## freestanding WSe2 monolayer with adsorbed C2H4, coverage 0.66 per nm², intact
HSE06-D3//r2SCAN+rVV10 results
remark: not checked against measurements
adsorption energy E_ads (negative = exothermic): -0.30 eV